DFT results

## hydroxylated monoclinic HfO2 (001) facet with 7.6 μ-OH groups per nm², C atom (in C6H16HfN2; bonded to 3 H and N; one of 2 alike) of the adsorbed product of the step O-H* + O-Hf(NEtMe)3* → (O)2Hf(NEtMe)2* + HNEtMe (earlier: Hf(NEtMe)4 binds at O-H and loses NEtMe as HNEtMe), surface coverage 0.95 nm⁻²
r²SCAN ΔSCF on r²SCAN+rVV10 geometries results
remark: not checked against measurements; the product may have lower forms
carbon 1s core-electron binding-energy shift relative to C bonded to 3 H and N in gaseous Hf(NEtMe)4, averaged over 4 such atoms: -0.35 eV
ΔBE_initial(C 1s) vs. C bonded to 3 H and N in gas-phase Hf(NEtMe)4, 4-atom mean: 0.68 eV
screening contribution to the C 1s CLS relative to gas-phase TEMAHf (C bonded to 3 H and N, averaged over 4 such atoms): -1.03 eV

## SiO2 on the basal planes of 4H-SiC, C atom (bonded to 1 H at 1.09 Å and 3 Si at 1.99 to 2.01 Å; 3.7 Å from the defect's centre; 0.5 Å into the amorphous SiO2 from the interface at the Si face (0001) of 4H-SiC) at an O vacancy (charge 0; 2.7 Å into the amorphous SiO2 from the interface at the Si face (0001) of 4H-SiC) in a stack
PBEsol ΔSCF on HSE06 geometries results
remark: atoms' shifts narrowly missed their lab check; one small model of the interface
C 1s binding energy shift with respect to the same atom without the defect: 0.02 eV
initial-state term of ΔEB(C 1s) relative to the same atom in the defect-free model: 0.03 eV
screening part of the defect-induced C 1s core-level shift (same atom, with vs. without the defect): -0.01 eV

## hydroxylated α-Al2O3(0001), with 15.3 bridging OH per nm², C atom (bonded to 3 H and N; one of 6 alike) of intact adsorbed Ta(NtBu)(NMe2)3, coverage 0.73 per nm²
PBEsol ΔSCF on r²SCAN+rVV10 geometries results
remark: not checked against measurements
core-level C 1s binding-energy shift (relative to C bonded to 3 H and N in gaseous Ta(NtBu)(NMe2)3, a mean over 6 such atoms): -1.23 eV

## clean (0001) surface of ruthenium, C atom (bonded to N and 3 C; one of 2 alike) of intact adsorbed W(NtBu)2(NMe2)2, surface coverage 0.63 nm⁻²
r²SCAN ΔSCF on r²SCAN+rVV10 geometries results
remark: not checked against measurements; partly dissociated, with a bond stretched by over 18%; at best metastable, as a reacted form is lower
core-level C 1s binding-energy shift (relative to C bonded to N and 3 C in gaseous W(NtBu)2(NMe2)2, after adding the adsorbate-free surface's work function): -0.27 eV
initial-state part of the C 1s shift (relative to C bonded to N and 3 C in gaseous W(NtBu)2(NMe2)2, after adding the adsorbate-free surface's work function): 1.65 eV
final-state (screening) part of the C 1s shift (relative to C bonded to N and 3 C in gaseous W(NtBu)2(NMe2)2, after adding the adsorbate-free surface's work function): -1.92 eV

## (101)-oriented α-cristobalite SiO2 with a single-silanol surface concentration of 4.9 × 10¹⁴ cm⁻², C atom (in a molecule with no bond to the surface; bonded to 2 H, N and C; one of 2 alike) of intact adsorbed HNEt2, surface coverage 0.61 nm⁻²
r²SCAN ΔSCF on r²SCAN+rVV10 geometries results
remark: not checked against measurements; at best metastable, as a reacted form is lower
core-level C 1s binding-energy shift (relative to C bonded to 2 H, N and C in gaseous HNEt2): 0.18 eV
initial-state part of the C 1s shift (relative to C bonded to 2 H, N and C in gaseous HNEt2): 0.87 eV
final-state (screening) part of the C 1s shift (relative to C bonded to 2 H, N and C in gaseous HNEt2): -0.69 eV

## clean (110) surface of molybdenum, C atom (bonded to H, C and 2 Co, and to 3 Mo of the surface) of intact adsorbed dicobalt hexacarbonyl tert-butylacetylene, surface coverage 0.65 nm⁻²
RPBE ΔSCF on r²SCAN+rVV10 geometries results
remark: not checked against measurements; partly dissociated, with a bond stretched by over 18%
core-level C 1s binding-energy shift (relative to C bonded to H, C and 2 Co in gaseous CCTBA, after adding the adsorbate-free surface's work function): -1.28 eV

## surface-hydroxylated anatase TiO2(001) (4.7 OH_t/nm²), C atom (in C7H20NSi, which has no bond to the surface; bonded to 3 H and C; 2.3 Å above the adsorbate-free surface's top heavy atom) of reacted SiMe3(NEt2) (turned into C7H20NSi (with H from the slab, with no bond to the surface)), surface coverage 0.78 nm⁻²
PBEsol ΔSCF on r²SCAN+rVV10 geometries results
remark: not checked against measurements; the real surface's full reconstruction is left out; other products may be lower
core-level C 1s binding-energy shift (relative to C bonded to 3 H and C in gaseous SiMe3(NEt2)): 0.46 eV

## clean (111) surface of aluminum, C atom (bonded to 2 F, and to 2 Al of the surface) of intact adsorbed CF2, surface coverage 0.91 nm⁻²
r²SCAN ΔSCF on r²SCAN+rVV10 geometries results
remark: not checked against measurements; at best metastable, as a reacted form is lower
XPS chemical shift of C 1s vs. C bonded to 2 F in CF2(g) (adsorbate-free surface work function added): -8.11 eV
initial-state C 1s binding energy shift (vs. C bound to 2 F in gaseous CF2, work function of the adsorbate-free surface added): -2.19 eV
final-state (FS) term of the C 1s CLS (ref. C bound to 2 F in CF2 gas, adsorbate-free surface WF added): -5.92 eV

## W(110), with half a layer of O in threefold hollows (2×1), C atom (in CH3; bonded to 3 H, and to 3 W of the surface) of the adsorbed product of the step AlMe3 → AlMe2* + Me*, coverage 0.88 per nm²
r²SCAN ΔSCF on r²SCAN+rVV10 geometries results
remark: not checked against measurements; the product may have lower forms
ΔBE(C 1s) vs. C bonded to 3 H and Al in AlMe3(g) (adsorbate-free surface work function added): -0.47 eV
initial-state part of the C 1s shift (relative to C bonded to 3 H and Al in gaseous AlMe3, after adding the adsorbate-free surface's work function): 2.47 eV
final-state (screening) part of the C 1s shift (relative to C bonded to 3 H and Al in gaseous AlMe3, after adding the adsorbate-free surface's work function): -2.94 eV

## clean (111) surface of iridium, C atom (in C10H9Co2O4; bonded to C, and to 3 Ir of the surface) of reacted dicobalt hexacarbonyl tert-butylacetylene (split into C10H9Co2O4 (on Ir), 2 × CO (on Ir) and H (on Ir)), surface coverage 0.63 nm⁻²
RPBE ΔSCF on r²SCAN+rVV10 geometries results
remark: not checked against measurements; other products may be lower
core-level C 1s binding-energy shift (relative to C bonded to H, C and 2 Co in gaseous CCTBA, after adding the adsorbate-free surface's work function): -0.55 eV

## clean GaN(10-10), C atom (in C6H16NSi; bonded to 3 H and C; C-C 1.54 Å; one of 3 alike) of reacted SiH3(NiPr2) (split into C6H16NSi (on Ga and N) and H (on Ga)), surface coverage 1.01 nm⁻²
PBEsol ΔSCF on r²SCAN+rVV10 geometries results
remark: not checked against measurements; other products may be lower
C 1s binding energy shift relative to C bonded to 3 H and C in gas-phase SiH3(NiPr2): 0.14 eV

## clean (0001) surface of cobalt, C atom (in CO; bonded to O, and to 3 Co of the surface) of the adsorbed product of the step Mo(CO)6 → Mo(CO)5* + CO*, surface coverage 1.19 nm⁻²
r²SCAN ΔSCF on r²SCAN+rVV10 geometries results
remark: not checked against measurements; the product may have lower forms
C 1s core-level shift (work function of the adsorbate-free surface added) with respect to C bound to O and Mo in gaseous molybdenum hexacarbonyl: -3.15 eV
initial-state part of the C 1s shift (relative to C bonded to O and Mo in gaseous hexacarbonylmolybdenum, after adding the adsorbate-free surface's work function): -0.23 eV
final-state (screening) part of the C 1s shift (relative to C bonded to O and Mo in gaseous hexacarbonylmolybdenum, after adding the adsorbate-free surface's work function): -2.92 eV

## bare Si(100), with buckled dimers (p(2×2)), C atom (bonded to 3 H and C; one of 2 alike) of intact adsorbed acetylacetone (enol), coverage 0.85 per nm²
PBEsol ΔSCF on r²SCAN+rVV10 geometries results
remark: not checked against measurements; at best metastable, as a reacted form is lower
carbon 1s core-level shift relative to C bonded to 3 H and C in acetylacetone vapour, averaged over 2 such atoms: -1.37 eV

## zinc-blende gallium(III) arsenide in F-43m, C_{As}-Sn_{Ga} pair, charge 0, atom: C with 3 Ga at 2.06 Å and 1 Sn at 2.21 Å, part of the defect
PBEsol ΔSCF on r²SCAN geometries results
remark: such values missed their lab check; one k-point can split like atoms by about 0.3 eV
C 1s binding energy minus that of carbon substituting for arsenic in charge state -1: 0.47 eV

## 4H-carborundum in P63mc, substitutional beryllium on the silicon site paired with substitutional vanadium on the silicon site, 4H polytype, charge -1, on the Si site with 4 C at 1.88 to 1.89 Å and the Si site with 4 C at 1.89 to 1.90 Å, atom: C with 1 V at 1.83 Å, 2 Si at 1.85 to 1.86 Å and 1 Be at 2.05 Å, 1.8 Å from the defect
HSE06 ΔSCF on r²SCAN geometries results
remark: such values missed their lab check
C 1s core-level shift relative to the same site in the perfect crystal: -0.87 eV
C 1s core-level binding energy shift relative to the average over C sites in the perfect crystal: -0.89 eV

## clean (111) surface of platinum, C atom (in CH3; bonded to 3 H, and to Pt of the surface) of the adsorbed product of the step AlMe2(OiPr) → AlMe(OiPr)* + Me*, surface coverage 0.94 nm⁻²
r²SCAN ΔSCF on r²SCAN+rVV10 geometries results
remark: not checked against measurements; the program warned about the relaxation's electronic state; the product may have lower forms
C 1s CLS (reference: C bonded to 3 H and Al in gas-phase Al(CH3)2(OiPr), work function φ of the adsorbate-free surface added): -0.92 eV
initial-state part of the C 1s shift (relative to C bonded to 3 H and Al in gaseous AlMe2(OiPr), after adding the adsorbate-free surface's work function): 2.11 eV
final-state (screening) part of the C 1s shift (relative to C bonded to 3 H and Al in gaseous AlMe2(OiPr), after adding the adsorbate-free surface's work function): -3.03 eV

## clean (110) surface of tantalum, C atom (bonded to H, N and C, and to Ta of the surface; C-N 1.45 Å, C-C 1.50 Å, C-surface Ta 2.35 Å) of intact adsorbed pyridine, surface coverage 0.81 nm⁻²
PBEsol ΔSCF on r²SCAN+rVV10 geometries results
remark: not checked against measurements
core-level C 1s binding-energy shift (relative to C bonded to H, N and C in gaseous pyridine, after adding the adsorbate-free surface's work function): -1.70 eV

## ZrO2(-111) (monoclinic, clean surface), C atom (in C5H7O2; bonded to 3 H and C; one of 2 alike) of reacted acetylacetone (enol) (split into C5H7O2 (on Zr) and H (on O)), surface coverage 0.75 nm⁻²
r²SCAN ΔSCF on r²SCAN+rVV10 geometries results
remark: not checked against measurements; other products may be lower
carbon 1s core-level shift relative to C bonded to 3 H and C in acetylacetone vapour, averaged over 2 such atoms: -0.92 eV
initial-state part of the C 1s shift (relative to C bonded to 3 H and C in gaseous Hacac, a mean over 2 such atoms): 0.29 eV
final-state (screening) part of the C 1s shift (relative to C bonded to 3 H and C in gaseous Hacac, a mean over 2 such atoms): -1.21 eV

## hydroxylated hexagonal La2O3(0001) (10.0 OH/nm²), C atom (in C4H12HfN2; bonded to 3 H and N; one of 4 alike) of the adsorbed product of the step O-H* + O-Hf(NMe2)3* → (O)2Hf(NMe2)2* + HNMe2 (earlier: Hf(NMe2)4 binds at O-H and loses NMe2 as HNMe2), surface coverage 0.83 nm⁻²
HSE06 ΔSCF on r²SCAN+rVV10 geometries results
remark: not checked against measurements; one of several forms of this termination; the surface is metastable, as it has a lower form; the product may have lower forms; a little less sure, as it converged slowly
core-level shift of C 1s, referenced to C bonded to 3 H and N in isolated Hf(NMe2)4, mean of 8 such atoms: -1.56 eV

## (0001)-oriented wurtzite-phase ZnO, surface-hydroxylated to 5.6 bridging OH groups/nm², C atom (in C2H5; bonded to 2 H and C, and to Zn of the surface) of reacted AlEt3 (split into C4H10Al (on O) and C2H5 (on Zn)), surface coverage 0.92 nm⁻²
r²SCAN ΔSCF on r²SCAN+rVV10 geometries results
remark: not checked against measurements; the slab has an unscreened polarization field; other products may be lower
C 1s CLS (ref. C bonded to 2 H, C and Al in AlEt3 gas): -2.87 eV
ΔBE_initial(C 1s) vs. C bonded to 2 H, C and Al in gaseous triethylaluminum: -1.25 eV
final-state (screening) contribution to the C 1s core-level shift relative to C bonded to 2 H, C and Al in gaseous AlEt3: -1.62 eV

## clean, distorted cubic TaN(100) surface, C atom (bonded to 2 O and C, and to Ta of the surface) of intact adsorbed CF3COOH, surface coverage 0.65 nm⁻²
r²SCAN ΔSCF on r²SCAN+rVV10 geometries results
remark: not checked against measurements; the thin slab distorts; the surface is metastable, as it has a lower form; the slab is probably too thin, so it may be 0.4 eV off
C 1s binding energy shift with respect to C bound to 2 O and another C in gaseous CF3COOH (adsorbate-free surface's work function added): -6.21 eV
initial-state component of the C 1s binding-energy shift with respect to C bonded to 2 O and another C in the free CF3COOH molecule (vacuum-referenced by adding the adsorbate-free surface's work function): -2.64 eV
screening contribution to the C 1s binding energy shift with respect to C bound to 2 O and C in gaseous CF3COOH (adsorbate-free surface work function added): -3.57 eV

## β-Si3N4(0001) (6.0 NH2/nm², 6.0 NH/nm²), C atom (in C7H9Ru; bonded to H, 2 C and Ru; one of 4 alike) of the adsorbed product of the step N-H* + Ru(EtCp)2 → N-Ru(EtCp)* + EtCpH, surface coverage 0.67 nm⁻²
HSE06 ΔSCF on r²SCAN+rVV10 geometries results
remark: not checked against measurements; the product may have lower forms
core-level C 1s binding-energy shift (relative to C bonded to H, 2 C and Ru in gaseous Ru(EtCp)2, the lower in binding energy of 2 such): -1.08 eV

## a-Ta2O5 functionalized with OH at 4.7 groups/nm², C atom (in C9H24N3Zr; bonded to 2 H, N and C; one of 3 alike) of the adsorbed product of the step O-H* + Zr(NEtMe)4 → O-Zr(NEtMe)3* + HNEtMe, surface coverage 0.79 nm⁻²
PBEsol ΔSCF on r²SCAN+rVV10 geometries results
remark: not checked against measurements; one small patch, and a learned potential made the glass; the surface is metastable, as it has a lower form; the product may have lower forms
core-level C 1s binding-energy shift relative to C bonded to 2 H, N and C in gaseous Zr(NEtMe)4: -0.75 eV